We ran r²SCAN on SiC (P6_3mc) (4H phase, sheared along [11-2-3] on (11-22), remaining stresses zero) and found that its separation of the silicon–carbon neighbours most extended by the load when sheared to 17.5% strain is 1.995 Å, its separation of the silicon–carbon neighbours most extended by the load when sheared to 21% strain is 2.031 Å, its separation of the silicon–carbon neighbours most extended by the load when sheared to 24.5% strain is 2.073 Å, its separation of the silicon–carbon neighbours most extended by the load when sheared to 28% strain is 2.120 Å, its separation of the silicon–carbon neighbours most extended by the load when sheared to 29.8% strain is 2.149 Å and its separation of the silicon–carbon neighbours most extended by the load when sheared to 31.5% strain is 2.178 Å.